{"compound": "amorphous indium-gallium oxide (1:5 In:Ga)", "system": "Ga atom (bonded to 5 O; 3.99 Å from the defect) at an O vacancy (charge +2; the missing O was bonded to 1 In and 2 Ga; nearest metals Ga at 2.5 Å, In at 2.7 Å, In at 3.4 Å, Ga at 3.6 Å and Ga at 3.7 Å)", "method": "HSE06 on r2SCAN geometries", "remark": "such values missed their lab check; a learned potential made the glass; includes a lasting rearrangement of the glass", "quadrupole coupling C_Q of ⁷¹Ga [MHz]": 8.2}
{"compound": "amorphous InGaZnO_x (In/Ga/Zn molar ratio 1/3/2)", "system": "Ga atom (bonded to 4 O; 3.21 Å from the defect) at an O vacancy with one H 2.2 Å away (charge -1; as H on metal; the missing O was bonded to 3 Ga; the metals nearest to the vacant site are Ga at 1.6 Å, Ga at 1.6 Å, Ga at 2.5 Å, Ga at 3.2 Å and Ga at 3.3 Å)", "method": "DFT (r2SCAN)", "remark": "such values missed their lab check; a learned potential made the glass; metals trap two of the electrons, and in HSE06 such forms are almost never as stable as charge +1", "quadrupole coupling C_Q of ⁷¹Ga [MHz]": -21.2, "field-gradient asymmetry η": 0.25}
{"compound": "amorphous In-Ga-Zn oxide (In:Ga:Zn = 2:3:1)", "system": "Ga atom (bonded to 4 O; 3.55 Å from the defect) at an O vacancy with one H 6.0 Å away (charge -1; as H on metal; the missing O was bonded to 1 In and 2 Ga; the metals nearest to the vacant site are In at 2.0 Å, Zn at 2.3 Å, Ga at 2.5 Å, Ga at 3.0 Å and In at 3.1 Å)", "method": "LAK on r2SCAN geometries", "remark": "such values missed their lab check; a learned potential made the glass; it may ionize in a larger cell; metals trap two of the electrons, and in HSE06 such forms are almost never as stable as charge +1", "quadrupole coupling C_Q of ⁷¹Ga [MHz]": 8.6}
{"compound": "amorphous gallium-zinc oxide (2:1 Ga:Zn)", "system": "Ga atom (bonded to 4 O at 1.83 to 1.93 Å), quenched sample no. 7, free of defects", "method": "DFT (r2SCAN)", "remark": "such values missed their lab check; a learned potential made the glass; the sign means little, as η is near 1", "quadrupole coupling C_Q of ⁷¹Ga [MHz]": 18.8, "field-gradient asymmetry η": 0.93}